Task: estimate the RPBE//rev-vdW-DF2 result for CH3CH2OH(ad) → CH3CH2O(ad) + H(ad) on Cp/Rh(111) (Cp precoverage 1.9 × 10¹⁴ cm⁻²) (1.57 nm² cell) (remark: it binds differently on the clean surface; the clean surface's cell may differ in width).
Answer: E_TS(covered) − E_TS(clean), both relative to the gas phase 0.08 eV

Task: estimate the RPBE//rev-vdW-DF2 result for the dissociation of adsorbed CH3CH(CH3)OH to adsorbed CH3CH(CH3)O and H on Mo(110) with 2.3 preadsorbed acetylacetonate ligands per nm² (1.75 nm² cell, acac: acetylacetonate) (remark: the layer has a lower arrangement that the search missed; the clean surface's cell may differ in width).
Answer: E_TS(covered) − E_TS(clean), both relative to the gas phase 0.71 eV

Task: estimate the r2SCAN+rVV10//rev-vdW-DF2 result for CH3CH2OH* → CH3CHOH* + H*, Ru(0001), 3.1 Me-amd nm⁻² precoverage (1.59 nm² cell, Me-amd: N,N'-dimethylacetamidinate) (remark: the same calculation in rev-vdW-DF2 missed its lab check on clean surfaces' barriers; it binds differently on the clean surface; the clean surface's cell may differ in width).
Answer: E_TS(covered) − E_TS(clean), both relative to the gas phase 0.80 eV

Task: estimate the rev-vdW-DF2 result for the reaction Zn(C2H5)2* → Zn(C2H5)* + C2H5* on Ir(111) precovered with 2.5 Me-amd per nm² (1.61 nm² cell, Me-amd: N,N'-dimethylacetamidinate) (remark: this method missed its lab check on clean surfaces' barriers; the saddle is mainly another motion than the bond's breaking; the clean surface's cell may differ in width).
Answer: E_TS(covered) − E_TS(clean), both relative to the gas phase 0.75 eV